Mg4Tm2ErNi4 (Immm) | DFT-PBE | lattice constant a 4.460 Å | lattice constant b 6.555 Å | lattice constant c 14.28 Å